Simulation summary

SrLaAsSe (R3m, rhombohedral), V_Sr by HSE06 (remark: further charges may be stable) => transition level (2+/2-) above Ev 0.67 eV, transition level (2+/2-) below Ec 0.69 eV
Cu2HfTe3 (C2/m, monoclinic), Cu_i, optimal growth conditions for forming the defect by r2SCAN with HSE06 band edges => formation energy with the Fermi level at midgap 0.83 eV
Sr2Ti2O5 (P4/mmm, tetragonal) by r2SCAN+U => E_f -3.16 eV atom⁻¹
(Bi0.375Sb0.625)2S3 (Pnma, orthorhombic), random alloy by r2SCAN+rVV10 => average Bi–S bond length 2.75 Å, average Sb–S bond length 2.65 Å
BaPdWO6 (P312), (11-22) surface, ending in O over 2 O, from the bulk band edges by HSE06 => electron affinity 4.32 eV
La5Sn3O(001) surface (I4/mcm, tetragonal), outermost layer a half layer of SnO, subsurface 2 La by r2SCAN => out-of-plane displacement of outer tin atoms (positive away from the slab centre) -0.57 Å, out-of-plane displacement of outer oxygen atoms (positive away from the slab centre) -0.31 Å
paramontroseite VO2 (Pnma, orthorhombic) by r2SCAN => nearest-neighbour V–O distance 1.84 Å
Rb2RuO4 (Pnma), (001) surface, ending in Rb over 2 O by r2SCAN => specific surface energy 0.23 J/m^2
Sr3Al2As4 (C2/c, monoclinic), Mg_Al, optimal growth conditions for forming the defect by r2SCAN+rVV10 with HSE06 band edges (remark: further charges may be stable) => ΔEf(q = 0) with the Fermi energy at the VBM 0.85 eV, ΔEf(q = -1) with the Fermi energy at the VBM 0.87 eV
ScTiFe4 (F-43m, cubic), Sc and Ti on each other's sites, charge: 0 by r2SCAN => formation energy of a pair of neighbouring anti-site defects 0.08 eV
LiBeP (P4/nmm), Li on Be's site by HSE06 => acceptor level (0/-) above Ev 0.03 eV, acceptor level (0/-) below Ec 1.74 eV
Ca2TiO4 (Pnma), (100) surface, ending in Ca over 2 O, from the bulk band edges by HSE06 => ionization potential (IP) 5.40 eV
α-B6O, F_O by r2SCAN with HSE06 band edges => donor level (+/0) above Ev 2.40 eV, donor level (+/0) below Ec 0.41 eV, acceptor level (0/-) above Ev 2.73 eV, acceptor level (0/-) below Ec 0.08 eV
BaTi6O13(100) surface (P-1, triclinic), outermost layer O, subsurface O and TiO by r2SCAN => half the trace of the surface stress tensor (tensile positive) -0.5 N/m
ordered Ga0.5Al0.5Sb (R3m, rhombohedral), C_Sb, Wyckoff position 3a at (0, 0, 0.12), chemical potentials most favourable to the defect by r2SCAN+rVV10 with HSE06 band edges => ΔEf(q = 0) with the Fermi energy at the VBM 2.10 eV, ΔEf(q = -1) with the Fermi energy at the VBM 2.13 eV
ordered MnI0.5Br1.5 (P-3m1, trigonal) by r2SCAN+U+rVV10 => energy per unit area required to peel a layer from the bulk 12.2 meV/Å², exfoliation energy per atom 54 meV/atom, ionization potential of the 2D sheet 6.45 eV